Simulation summary

formula  space group  functional  density of states at the Fermi level [per eV per atom]
SnPt2Ca  P6_3/mmc  r²SCAN  0.53
Cu2TiZr3  P4/mmm  r²SCAN  0.99
Hg2InSe  C2/m  r²SCAN+rVV10  0.012
SrIn2Ge  P21/m  r²SCAN  0.27